Simulation summary

Within RPBE, a regular In-O bond near the interface of amorphous SiO2 on amorphous InGaZnO4 (model 2) (0.4 Å into the amorphous SiO2 from interface 1, total charge 0, reaction: among the atoms of In-O + HCl, a step that breaks In-O, In-O and In-O and forms In-O, In-O, In-Cl and Zn-O) (remark: one path at one site in one model; an end point may not be fully relaxed; may include a change elsewhere in the stack; not checked against measurements) is found to have an initial-state energy, EIS, with the lone neutral site and HCl in the gas phase as the energy zero of 1.96 eV and an energy of the reaction-path end point relative to the neutral site and HCl at infinite separation of 1.82 eV. a regular C–C bond in the near-interface region of SiO2-covered 4H-SiC polar surfaces (structural model 4) (1.1 Å into the 4H-SiC from interface 1, the Si face, (0001), of 4H-SiC against SiO2, total charge 0, reaction: C-C + HCl → C-Cl + H-C) was studied in HISS (remark: one path at one site in one model; not checked against measurements), where its initial-state energy, EIS, with the lone neutral site and HCl in the gas phase as the energy zero equals 1.10 eV and its energy of the reaction-path end point relative to the neutral site and HCl at infinite separation equals 5.32 eV. an O vacancy near the interface of Si4O5N2 on Si(001) (0.3 Å into the amorphous Si4O5N2 from interface 1, total charge 0, reaction: Si-Si + HCl → Si-Cl + H-Si) was studied in RPBE (remark: one path at one site in one model; not checked against measurements), where its initial-state energy, EIS, with the lone neutral site and HCl in the gas phase as the energy zero equals 0.36 eV, its energy of the transition state with respect to the neutral site plus free HCl equals 2.29 eV and its energy of the reaction-path end point relative to the neutral site and HCl at infinite separation equals 0.84 eV. Within HISS, a normal Si-Si bond near the interface between nitrided SiO2 and Si(001) (1.2 Å into the Si from interface 1, total charge 0, reaction: Si-Si + HCl → Si-Cl + H-Si) (remark: one path at one site in one model; not checked against measurements) is found to have an initial-state energy, EIS, with the lone neutral site and HCl in the gas phase as the energy zero of 0.01 eV and an energy of the reaction-path end point relative to the neutral site and HCl at infinite separation of -0.02 eV.